* C dangling bond (backed by three C) near the interface of SiO2 on diamond(111), 0.7 Å into the diamond from interface 1, total charge 0, reaction: C• + H2 → C-H + H: r²SCAN (remark: one path at one site in one model; only H's modes are counted; not checked against measurements) forward-barrier shift from zero-point motion with hydrogen -0.038 eV, ZPE correction to the forward barrier (D) -0.027 eV, ΔZPE of the reverse barrier with hydrogen -0.055 eV, ΔZPE of the reverse barrier with deuterium -0.039 eV, ZPE correction to the reaction energy (H) 0.016 eV, ZPE correction to ΔE_rxn with D in place of H 0.012 eV
* gaseous CF3CF2CFI: ωB97M-V//ωB97X-D3(BJ) (remark: not checked against measurements) adiabatic electron affinity 2.36 eV
* amorphous In-Ga oxide (In:Ga = 1:1), O atom (bonded to 2 In and 1 Ga; 3.71 Å from the defect) at an O vacancy (charge 0; the missing O was bonded to 3 In; nearest metals In at 1.7 Å, In at 1.9 Å, In at 2.6 Å, Ga at 3.4 Å and Ga at 3.5 Å): LAK on r²SCAN geometries (remark: such values missed their lab check; a learned potential made the glass) nuclear quadrupole coupling constant C_Q of ¹⁷O 3.36 MHz
* Cu(cyclo[CCHCHCHCH])(P(CH3)3) adsorbed on Al-terminated θ-CuAl2(001): rev-vdW-DF2 (remark: some starts fell apart, so it may be short-lived) q_ads (Bader) -1.39 e, work function change upon adsorption at one adsorbate per 1.83 nm² -0.59 eV, upper end of the adsorbate's harmonic vibrational spectrum 3118 1/cm
* zinc(II) oxide, defect pair of an O vacancy defect and a C atom occupying an O lattice site, in the energetically most favorable arrangement on its migration route: r²SCAN (remark: a rival form or path lies close; not checked against measurements) relaxation volume of the defect with charge 0 4.8 Å3
* bare Mo(110) as against amorphous SiO₂ with 4.1 × 10¹⁴ OH/cm², initial uptake of TaCl5 after the inhibitor (dimethylamino)trimethylsilane (100 Pa; a layer with a one-molecule gap in each cell wherever it stays), at 10 Pa precursor: transition-state theory on rev-vdW-DF2//r²SCAN+rVV10 (no better than guessing on published processes) (remark: this method missed its lab check on sticking probabilities; first steps on ideal surfaces, not a film's selectivity; one patch of a glass that a learned potential made; the slab has a lower form; this approach missed its lab check on selectivity; uptake on Mo(110) may be too high) log10 of the ratio of the uptake rate on Mo(110) to that on SiO₂ at 250 °C 6.1
* polar orthorhombic (Pca21) ZrO₂ with Ca on 3.12% of the cation sites and compensating vacancies on 1.56% of the O sites, biaxially strained (-3%) (001) film, single Zr₃₁CaO₆₃ SQS, coherent polarization reversal through the tetragonal structure: r²SCAN+rVV10 V/N_cation at the transition state 32.68 Å3, computed bandgap energy (at the transition state) 4.18 eV
* amorphous oxide with a metal composition of In:Ga:Zn = 1:3:2, O atom (bonded to 2 Ga and 2 Zn; 3.82 Å from the defect) at interstitial H (charge -1; as H on metal; nearest metals Zn at 1.7 Å, Zn at 1.7 Å, Zn at 2.4 Å, Zn at 3.1 Å and In at 3.1 Å): LAK on r²SCAN geometries (remark: such values missed their lab check; a learned potential made the glass; usually not the lowest form at this charge; the sign means little, as η is near 1) nuclear quadrupole coupling constant C_Q of ¹⁷O -2.15 MHz